Computed values

ZrSn$_{2}$S$_{5}$Se (No. 156)
functional: HISS
calculated E$_{g}$: 1.5 eV